Crystal & Space group & System & Method & Remark & Surface energy γ [J/m2] \\
\hline
Pt4CuB2 & P-3m1 & (10-10) surface & r2SCAN & - & 1.29 \\
BaGeP$_2$(301) & I$\bar{4}$2d & - & r2SCAN+rVV10 & - & 0.80 \\
BeGa$_2$GeN$_4$(110) & Pmn2$_1$ & - & r2SCAN & - & 1.75 \\
CoScO3 & Pnma & (102) surface, no spin & r2SCAN & - & 2.07 \\
FeSi-type PtGa(100) & - & - & r2SCAN & - & 1.15 \\
CsYS$_2$(10$\bar{1}$1) & R$\bar{3}$m & - & r2SCAN+rVV10 & - & 0.61 \\
SrLa$_2$BeN$_3$(001) & P4/mmm & - & PBEsol & - & 0.87 \\
YIn$_7$Ge$_7$O$_{24}$(CO$_4$) & P1 & (1$\bar{1}$0) surface plane & r2SCAN & - & 1.05 \\
K$_3$Cu$_3$As$_2$S$_6$(11$\bar{2}$3) & R32 & - & r2SCAN & perhaps lowered by a distortion & 0.08 \\
Zr$_9$S$_2$(103) & I4$_1$/amd & - & r2SCAN & - & 1.60 \\
MnFe$_6$Si(312) & Pm$\bar{3}$ & - & r2SCAN & - & 2.12 \\
PbLa$_7$GaAl$_7$O$_{24}$(010) & P1 & - & r2SCAN & may be polar & 1.63 \\
YHf$_2$Ir$_2$(105) & I4/mmm & - & r2SCAN & - & 1.74 \\
B$_4$AsP$_3$(10$\bar{1}$0) & P3m1 & - & r2SCAN+rVV10 & - & 1.65 \\
BiHgO$_2$Cl(130) & C2/c & - & r2SCAN+D4 & - & 0.37 \\
SrLu$_2$O$_4$(001) & Cmcm & - & r2SCAN & - & 1.25 \\
Zr$_2$Re$_3$Os(10$\bar{1}$1) & R$\bar{3}$ & - & r2SCAN & - & 3.03 \\
HgSn$_{15}$S$_{16}$(112) & Cmc2$_1$ & - & r2SCAN+rVV10 & perhaps lowered by a distortion & 0.44 \\
B$_{10}$O$_9$N$_4$(0001) & P$\bar{6}$2m & - & r2SCAN & - & 0.01 \\
Zr$_4$C$_2$ON(01$\bar{1}$8) & R$\bar{3}$m & - & r2SCAN & - & 1.62 \\
LiBiZnO2(SO4) & Pnma & (101) surface & PBEsol & - & 0.36 \\
Zr$_4$W$_3$Mo$_3$Si$_2$(0001) & P$\bar{6}$m2 & - & r2SCAN & - & 2.41 \\
TiGeO4 & Cmmm & (110) surface & r2SCAN & - & 1.05 \\
Hf$_9$V$_{11}$Si$_{10}$(101) & Pmm2 & - & r2SCAN & - & 2.72 \\